Calculated properties

Task: estimate the r2SCAN+rVV10 result for the etch step (*O)3SiF + CF2(g) → (*O)2SiF-CF2-*O (CF2 inserting into the Si-O back bond) on amorphous SiO2 with 4.1 F per nm² (at a site with one Si that starts bonded to F at 1.56, O at 1.61, O at 1.62 and O at 1.64 Å, whose 1.62 Å bond breaks, 1.45 nm² cell) (remark: one patch of a glass that a learned potential made; one site of one small amorphous model; the surface is metastable, as it has a lower form).
Answer: ZPE(TS) − ZPE(adsorbed reactant) 0.03 eV, zero-point correction to the barrier measured from the separated reactants 0.07 eV, ΔE_ZPE of adsorption into the pre-reaction state 0.03 eV and change in zero-point energy from the separated reactants to the product 0.11 eV

Q: What does ωB97X-D3(BJ) give for the first-order saddle point on the gas-phase protolysis pathway from Ta(CH3)Cl2I2 + HI to TaCl2I3 + CH4 (singlet reaction channel)?
A: The interatomic distance R(Ta-C) of the cleaving bond is 2.23 angstrom, the Mayer bond order of the scissile tantalum–carbon bond is 0.94, the interatomic distance R(H-I) of the cleaving bond is 1.67 angstrom, the Mayer bond order of the scissile hydrogen–iodine bond is 0.76, the incipient Ta–I bond distance is 3.21 angstrom and the Mayer's bond order for the nascent tantalum-iodine bond is 0.38.